At the LAK level, tetragonal Ag1 P1 Pd5 [P4/mmm, tetragonal] (remark: not checked against measurements) shows an A_FS (sum of spin-up and spin-down) of 22.5 Å⁻², a Fermi velocity averaged over the Fermi surface of 6.80 ×10⁵ m/s and a density of states at the Fermi level of 0.341 states/(eV atom).
At the TASK level, MoIr3 [P63/mmc] (remark: not checked against measurements) shows an A_FS (sum of spin-up and spin-down) of 33.8 Å⁻², a Fermi velocity averaged over the Fermi surface of 6.07 ×10⁵ m/s and a density of states at the Fermi level of 0.551 states/(eV atom).
At the RPBE level, hexagonal Ag5 Sr1 [P6/mmm, hexagonal] (remark: not checked against measurements) shows an A_FS (sum of spin-up and spin-down) of 24.4 Å⁻², a Fermi velocity averaged over the Fermi surface of 9.88 ×10⁵ m/s and a density of states at the Fermi level of 0.378 states/(eV atom).
According to PBEsol, Heusler Cu2HfAl [Fm-3m, cubic] (remark: not checked against measurements) has an A_FS (sum of spin-up and spin-down) of 26.3 Å⁻², a Fermi velocity averaged over the Fermi surface of 7.71 ×10⁵ m/s and a density of states at the Fermi level of 0.305 states/(eV atom).
At the LAK level, Cu2ScAl [Fm-3m] (remark: not checked against measurements) shows an A_FS (sum of spin-up and spin-down) of 23.7 Å⁻², a Fermi velocity averaged over the Fermi surface of 6.70 ×10⁵ m/s and a density of states at the Fermi level of 0.351 states/(eV atom).
At the RPBE level, V2AlC MAX phase [P63/mmc] (remark: not checked against measurements) shows an A_FS (sum of spin-up and spin-down) of 24.6 Å⁻², a Fermi velocity averaged over the Fermi surface of 3.69 ×10⁵ m/s and a density of states at the Fermi level of 0.641 states/(eV atom).
At the HSE06 level, hexagonal B1 Ni4 Y1 [P6/mmm, hexagonal] (remark: not checked against measurements; this method has a lower state, which isn't used) shows an A_FS (sum of spin-up and spin-down) of 17.6 Å⁻², a Fermi velocity averaged over the Fermi surface of 6.12 ×10⁵ m/s and a density of states at the Fermi level of 0.231 states/(eV atom).
At the HSE06 level, CrB-type vanadium monoboride (remark: not checked against measurements) shows an A_FS (sum of spin-up and spin-down) of 21.1 Å⁻², a Fermi velocity averaged over the Fermi surface of 5.68 ×10⁵ m/s and a density of states at the Fermi level of 0.219 states/(eV atom).